At the r2SCAN+rVV10//rev-vdW-DF2 level, the surface reaction PtCl(CO)* → Pt(CO)* + Cl* on the Si-terminated PtSi(011) surface (axes b < a < c) (remark: this method puts whole depositions too far uphill) shows a ΔEr (each adsorbed species calculated separately) of -0.78 eV.
According to HSE06-D3(BJ)//r2SCAN+rVV10, the reaction Br* + H* → HBr(g) (recombinative desorption) at two neighbouring atoms of a step's edge (Si-Br and Si-H) on otherwise hydrogen-terminated 4H-SiC(000-1) surface with steps one bilayer high (surface supercell of 2.62 nm²) (remark: not checked against measurements; a structure isn't fully relaxed; its electronic state is in doubt) has an energy of reaction to the separated products of 4.35 eV and a desorption energy E_des (gaseous product) of 0.33 eV.
According to rev-vdW-DF2, the dissociation of adsorbed CH3CH2I into adsorbed CH3CHI and H on Cu(111) (remark: not checked against measurements) has a ΔEr (each adsorbed species calculated separately) of 0.69 eV.
At the optB88-vdW//rev-vdW-DF2 level, the reaction MoO2(acac)* → MoO(acac)* + O* on Mo(111) (acac: acetylacetonate) (remark: this method puts whole depositions too far uphill) shows a ΔEr (each adsorbed species calculated separately) of -0.08 eV.
According to optB88-vdW//r2SCAN+rVV10, the reaction Hf(NMe2)4 → HfC8H24N4(H)* (in which the surface's O-H bond parts, with what it took from the surface in brackets; Hf(NMe2)4 = tetrakis(dimethylamido)hafnium) at a full inhibitor layer of trimethoxy(phenyl)silane (bound by SiPh(OMe)3 + H* → SiC8H11O2* + CH4O; 2.5 per nm²), less one molecule per cell, on a-HfO2 with an OH site density of 6.7 sites/nm² (supercell area of 1.19 nm²) (remark: not checked against measurements; a product has no bond to the surface, and might desorb; one patch of a glass that a learned potential made; the reference layer relaxed to a lower form) has an energy change of reaction from isolated reactants to adsorbed products of -0.83 eV.
According to r2SCAN+rVV10//rev-vdW-DF2, the reaction CH2CHCH2* → CH2CHCH* + H* on Al/Rh-terminated RhAl(110) (remark: not checked against measurements) has a ΔEr (each adsorbed species calculated separately) of 0.45 eV.
At the r2SCAN on r2SCAN+rVV10 geometries level, the reaction Si-O + H2O → Si-OH + H-O of one molecule with one Si-O bond in organosilicate glass (SiCOH) with one methyl group to three Si (modelled as Si30C10O55H30) (at one 1.6 Å bond picked as typical, with the attacked Si bonded to 4 O, and the leaving O to 2 Si at an angle of 145° to the bond) (remark: the same calculation in r2SCAN+rVV10 missed its lab check on reaction energies; the glass is a bond-switching model) shows an energy of the product minus that of the free molecule plus the empty glass of 0.45 eV.
According to rev-vdW-DF2, the reaction SiCl2(CH3)2* → SiCl(CH3)2* + Cl* on Ru(0001) (remark: not checked against measurements) has a ΔEr (each adsorbed species calculated separately) of -1.70 eV.
At the r2SCAN+rVV10//rev-vdW-DF2 level, the reaction Al(CH3)2* + TiCl4* → Al(CH3)2Cl* + TiCl3* on the Al-terminated Al3Ti(110) surface (remark: this method puts whole depositions too far uphill; an adsorbate has partly split; may include the slab's own magnetism) shows a ΔEr (each adsorbed species calculated separately) of 0.41 eV.
According to optB88-vdW//rev-vdW-DF2, the reaction Ti(Cp)* + H* → Ti* + CpH* on Al-terminated γ-TiAl(110) (remark: this method puts whole depositions too far uphill) has a ΔEr (each adsorbed species calculated separately) of 2.67 eV.
At the optB88-vdW//r2SCAN+rVV10 level, the reaction Mo(MeCp)(CO)2(NO) → Mo(MeCp)(CO)(NO)* + CO (Mo(MeCp)(CO)2(NO) = dicarbonyl(methylcyclopentadienyl)(nitrosyl)molybdenum) on methylated a-SiO2 representing SiOCH, with surface densities of 2.8 nm⁻² for Si-CH3 and 1.4 nm⁻² for OH (supercell area of 1.45 nm²) (remark: not checked against measurements; one patch of a glass that a learned potential made; the slab may have a lower form) shows a reaction energy from the separated reactants to the separated products of 1.05 eV.
At the RPBE//rev-vdW-DF2 level, the reaction Mo((CH3)3CNH)((CH3)3CN)(NH)* + H* → Mo((CH3)3CN)(NH)* + (CH3)3CNH2* on Mo/N-terminated β-Mo2N(001) (remark: this method puts whole depositions too far uphill; the program warned about an electronic state) shows a ΔEr (each adsorbed species calculated separately) of -0.01 eV.